Compound	Symmetry	Case	Theory	Remark	Result
alpha-quartz SiO2	P3221	P on Si's site next to a vacancy of O, charge 0, spin 1/2, about C1 symmetry, nucleus: O with 2 Si at 1.61 to 1.64 Å, 1.64 Å from the atom with the most spin, the higher in isotropic coupling's size of 2 such	r2SCAN on HSE06 geometries	in a test radical the isotropic part was over 25% off the all-electron value	a<sub>iso</sub>(¹⁷O) -53.2 MHz; ¹⁷O axial hyperfine parameter b with A∥ = a + 2b -13.0 MHz
alpha-Al<sub>2</sub>O<sub>3</sub>	-	carbon substitutional on aluminum next to hydrogen in an interstitial position, charge +1, spin 1/2, about C1 symmetry, nucleus: O with 1 C at 1.40 Å and 1 Al at 1.99 Å, 1.4 Å from the atom with the most spin	HSE06 hybrid DFT	this charge is never the stable one	a<sub>iso</sub>(¹⁷O) -18.0 MHz; ¹⁷O axial hyperfine parameter b with A∥ = a + 2b -12.8 MHz; ¹⁷O quadrupole coupling constant -8.60 MHz; EFG asymmetry (V<sub>xx</sub> − V<sub>yy</sub>)/V<sub>zz</sub> 0.15; integrated spin magnetization in the atom's Voronoi volume 0.060 electrons; s-orbital spin population in the atom's PAW sphere 0.002 electrons
o-HfO<sub>2</sub>	Pca2<sub>1</sub>, No. 29	carbon substitutional on oxygen, charge -1, spin 1/2, on the O site with 4 Hf at a mean 2.18 Å, about C1 symmetry, nucleus: O with 4 Hf at 2.12 to 2.26 Å, 2.53 Å from the atom with the most spin	PBEsol on HSE06 geometries	the electron may be partly the host's own	a<sub>iso</sub>(¹⁷O) -27.7 MHz; ¹⁷O axial hyperfine parameter b with A∥ = a + 2b -11.4 MHz; ¹⁷O quadrupole coupling constant -1.13 MHz; integrated spin magnetization in the atom's Voronoi volume 0.075 electrons